Computed values

According to r2SCAN, a Bi atom occupying a Nb lattice site (Bi_Nb) in niobium nitride (NbN) in P-6m2 (remark: not checked against measurements) has a solution energy of Bi relative to bulk Bi and bulk Nb of 6.96 eV.
According to optB86b-vdW on r2SCAN geometries, Ge on N's site in ZrN in Fm-3m (remark: not checked against measurements) has a heat of solution of germanium (references: bulk Ge, N₂) of 6.05 eV.
According to optB86b-vdW on r2SCAN geometries, a Mg atom occupying a Si lattice site (Mg_Si) in trinickel silicide (Ni₃Si) in Pm-3m (element-rich limits at μ_i = μ_i(pure element) or where a vacancy formation energy reaches zero, other compounds neglected) (remark: not checked against measurements) has a dissolution energy of Mg from bulk Mg (Ni-rich) of -0.28 eV and a dissolution energy of Mg from bulk Mg (Si-rich) of 1.53 eV.
According to r2SCAN, amorphous TiN with one added Zr atom (inserted into the largest voids, then relaxed, average over sites) (remark: not checked against measurements; a learned potential made the glass; an estimate, as the glass settled further at some sites) has a solution energy referenced to bulk Zr of -1.07 eV.